First-principles data

Ag2Cu2TiS4 (I-42m), Hf(Ti) defect, 1 out of 4 | hybrid DFT (HSE06) | calculated widest gap near the Fermi level: 2.586 eV | calculated gap between filled and empty levels: 2.586 eV
CaSeO3 (P21/c), H substituting for O (site 2 of 3), 1 in 24 | DSH (remark: doubtful) | calculated widest gap near the Fermi level: 3.413 eV
KNiAu3C6N6 (P312), B(C) defect, 1 out of 12 | DFT (PBEsol) (remark: doubtful) | calculated widest gap near the Fermi level: 0.338 eV
calcium orthostannate (Ca2SnO4) (Pbam), Mn(Sn) defect, 1 out of 8 | HSE12 | calculated widest gap near the Fermi level: 4.185 eV | calculated gap between filled and empty levels: 4.185 eV | net spin moment of the cell: 3 μB | largest spin moment on one atom: 2.915 μB; vs experiment: undoped Ca2SnO4 (Pbam): band gap 5.05 eV
K2LiAlH6 (Fm-3m), Zn(Li) defect, 1 out of 4 | WC | calculated widest gap near the Fermi level: 1.440 eV | calculated gap between filled and empty levels: 0.000 eV
Cd3Zn3S2Se4 (P3m1), Cd(Zn)^{×} defect (next to 3 S and 1 Se), 48-atom simulation cell | hybrid DFT (HSE06) | calculated widest gap near the Fermi level: 1.799 eV | calculated gap between filled and empty levels: 1.799 eV
GaAsS3Se (P1), V(Ga)^{×} defect, 36-atom simulation cell | TM | calculated widest gap near the Fermi level: 1.296 eV | calculated gap between filled and empty levels: 0.000 eV
zinc-blende InP (F-43m), Pd substituting for In, 1 in 16 | MS-B86bl (remark: doubtful: the moment doesn't fit the electron count, so bands are partly filled on this k-mesh) | calculated widest gap near the Fermi level: 0.288 eV | calculated gap between filled and empty levels: 0.000 eV; vs experiment: undoped InP (zinc blende, F-43m): band gap 1.34 eV (300 K)